{"formula": "triclinic C12H12Cl4N2Ni", "sg": "P-1", "case": "using the C12H12Cl4N2Pd cell parameters", "xc": "r2SCAN+D3(BJ)", "remark": "doubtful", "orientationally averaged effective hole mass (harmonic average) [m0]": 4.048}
{"formula": "tetragonal BaIn4GeSi2", "sg": "P4/mmm", "xc": "DFT-LDA", "formation enthalpy [eV atom⁻¹]": -0.1}
{"formula": "tetragonal Zr5Cu2In", "sg": "I4/mmm", "xc": "DFT (r2SCAN)", "computed Eg [eV]": 0.0}
{"formula": "triclinic C30H12O4", "sg": "P-1", "xc": "r2SCAN+rVV10", "orientationally averaged effective hole mass (harmonic average) [m0]": 1.940}
{"formula": "HgTlN3O6", "sg": "R3", "xc": "MACE-MPA-0 (machine-learned potential)", "mean atomic volume [Å³ per atom]": 15}
{"formula": "GaAlBAs3", "sg": "Cm", "case": "on the lattice of GaAlBP3", "xc": "M06-SX", "computed Eg [eV]": 1.2}
{"formula": "orthorhombic VWO4", "sg": "Pmc2_1", "case": "using the TiVO4 cell parameters", "xc": "DFT (r2SCAN)", "density of states within about 0.4 eV of the Fermi energy [states/eV per atom]": 0.288, "spin polarisation near the Fermi level [%]": 31.46, "maximum spin magnetic moment on a single atom [μ_B]": 1.523}
{"formula": "tetragonal Zr3Se2", "sg": "I4/mmm", "xc": "HSE06+D3(BJ)", "lowest optical phonon frequency at Γ (imaginary shown as negative) [cm^-1]": 94.99}
{"formula": "rhombohedral SiGe4", "sg": "R-3m", "case": "at 4.5 gigapascals", "xc": "Tersoff (force field)", "mean atomic volume [Å³ per atom]": 21}
{"formula": "RbKPb2Sb2", "sg": "P3m1", "xc": "DFT (PBEsol)", "elastic Debye temperature θD [K]": 137.1}
{"formula": "1T-TiSe2", "sg": "P-3m1", "case": "+0.75% uniaxial strain along [1-100]", "xc": "HSE06+D3(BJ)", "density of states within about 0.2 eV of the Fermi energy [states/eV per atom]": 0.075}
{"formula": "KMn2S2", "sg": "I4/mmm", "xc": "PBEsol+SOC", "remark": "doubtful: the result may owe much to the strain of another method's geometry", "magnetic moment [μB/atom]": 0.7}